Computed values

* In3GaP3Sb [Pmm2]: B1WC calculated electronic band gap 0.50 eV
* In4AuSb5 [R3m]: HISS calculated electronic band gap 0.00 eV
* RbHS [P21/m], -1.5% isotropic strain within the (010) plane: r²SCAN+D3(BJ)-ATM calculated electronic band gap 3.77 eV
* CdHg2S3 [Imm2], cell parameters taken from MgHg2S3: DFT-HSE06 calculated electronic band gap 0.99 eV